optB86b-vdW predicts that In2GeSe4 (No. 15) has a total magnetic moment per atom of 0.00 Bohr magnetons per atom.